According to a mean-field microkinetic model on rev-vdW-DF2 (worse than guessing on published processes), thermal ALD of CoSi2 on Si-terminated CoSi2(111) from Co(acac)3, then SiH3CH3 (doses: 10 Pa for 2 s then 100 Pa for 10 s, with 5 s purges, acac: acetylacetonate) (remark: this model missed its lab check; growth from the precursor alone may be false; the model has no sink for the precursor's carbon, so any that stays limits growth; no growth of CoSi2, with solid SiO2 favoured; that may be false, as this functional puts deposition too far uphill) has a net growth per cycle (GPC) of Co at 100 °C of 0.00 atoms/nm² and a net growth per cycle (GPC) of Si at 100 °C of 0.00 atoms/nm².